DFT results

Crystal & Symmetry & System & Functional & Volume [Å³/atom] \\
\hline
Sr$_{2}$AlTaO$_{6}$ & C2/m & uniaxially strained by +3% along [010] & PBEsol & 12.0 \\